DFT results

| Formula | Symmetry | System | Theory | Remark | Result |
|---|---|---|---|---|---|
| La6Sb3Se2S | C2/m | +3% uniaxial strain along [010] | TM | - | density of states N(E) averaged over approximately EF ± 0.4 eV 0.454 states/eV per atom; energy difference ΔE with respect to the unstrained lattice 12.22 meV per atom; longitudinal stress in uniaxial tension (+) or compression (−) 4.110 GPa |
| Cu2InGaSe4 | I-4 | - | PBEsol | without LO-TO splitting | highest-frequency Γ mode without LO–TO splitting 312 cm^-1 |